Formula	Space group	System	Functional	Remark	Result
sinoite (disilicon dinitride oxide)	-	substitutional Bi impurity at the Si site, total magnetic moment 1 μB for q = 0 and 0 μB for q = -1	DD-r2SCAN	-	generalized coordinate change ΔQ, charge states 0/-1 4.71 amu^½ Å; max. atomic displacement, 0/-1 0.47 Å
diamond cubic elemental silicon	Fd-3m	substitutional Sb next to substitutional Te, total magnetic moment 0 μB for q = +1 and 1 μB for q = 0	HISS	it has rearranged away from the named sites; depends on the cell's size	generalized coordinate change ΔQ, charge states +1/0 0.76 amu^½ Å; max. atomic displacement, +1/0 0.05 Å
monoclinic hafnium dioxide	P2_1/c	substitutional W impurity at the Hf site next to an interstitial H atom, total magnetic moment 0 μB for q = +3 and 1 μB for q = +2	r2SCAN meta-GGA	the pair isn't bound at some charges	generalized coordinate change ΔQ, charge states +3/+2 1.51 amu^½ Å; max. atomic displacement, +3/+2 0.12 Å
zinc-blende Si0.5Ge0.5	-	substitutional Sb impurity at the Si site next to a vacant Si site, ordered-alloy cell, N↑ − N↓ equivalent to 0 μB with defect charge +1 and 1 μB with defect charge 0	DD-r2SCAN	the same atoms are lower as another defect; the spin is unsure	generalized coordinate change ΔQ, charge states +1/0 2.24 amu^½ Å; max. atomic displacement, +1/0 0.11 Å